- CH₃CH₂OH(ads) → CH₃CH₂O(ads) + H(ads) on Mo(110) at an I precoverage of 5.3 nm⁻², 1.12 nm² surface supercell: rev-vdW-DF2 (remark: the layer rearranges into a higher form than its reference, and a lower one may exist) oxygen-hydrogen distance in the activated complex (bond being broken) 1.30 angstrom, ν_imag of the transition state (magnitude, slab frozen) 1357 cm-1, net Bader charge on the adsorbate in the activated complex -0.44 e, ZPE correction to the forward barrier -0.19 eV
- elementary step CH₃OH* ⟶ CH₃O* + H* on an Ir(111) surface precovered with hexafluoroacetylacetonate at 1.9 nm⁻², 1.61 nm² cell, hfac: hexafluoroacetylacetonate: rev-vdW-DF2 (remark: the barrier may be too high, as the path starts above the reactants' lowest state) oxygen-hydrogen distance in the activated complex (bond being broken) 1.45 angstrom, ν_imag of the transition state (magnitude, slab frozen) 970 cm-1, net Bader charge on the adsorbate in the activated complex -0.14 e, ZPE correction to the forward barrier -0.21 eV
- H₂O* dissociation to OH* and H* on the Ru(101̄5) surface at a Cp precoverage of 1.8 nm⁻², 1.69 nm² surface supercell: rev-vdW-DF2 oxygen-hydrogen distance in the activated complex (bond being broken) 1.42 angstrom, ν_imag of the transition state (magnitude, slab frozen) 1165 cm-1, net Bader charge on the adsorbate in the activated complex -0.37 e, ZPE correction to the forward barrier -0.20 eV